Simulation summary

When trigonal Al<sub>4</sub>Ga<sub>2</sub>N<sub>3</sub>As<sub>3</sub> (P3m1) is calculated with vdW-DF2, the computed band gap is 0.00 eV.
When trigonal ordered MoS<sub>0.75</sub>Se<sub>0.25</sub>Te (P3m1) is calculated with DFT-HSE06, the computed band gap is 0.00 eV.
As measured, unstrained MgSe (zincblende, F-43m) has a band gap of 4.0 eV. We ran GLLB-SC on zinc blende magnesium selenide (-1.2% biaxial strain parallel to (111)) and found that its computed band gap is 5.01 eV.
We ran SCAN on hexagonal AgPdCa<sub>2</sub>P<sub>2</sub> (P-6m2) and found that its computed band gap is 0.00 eV.
When NiCu2Zn (P4/mmm) is calculated with HISS, the computed band gap is 0.00 eV.
We ran DFT-HSE06 on Rb2PbSb2 (Ibam) (on the lattice of Cs2PbSb2) and found that its computed band gap is 0.89 eV.
We ran DFT-r2SCAN on monoclinic YH<sub>2</sub>S<sub>2</sub>Cl (P2<sub>1</sub>/m) and found that its computed band gap is 2.71 eV.
We ran DFT-PBEsol on SnHfO4 (Pmn21) and found that its computed band gap is 2.30 eV.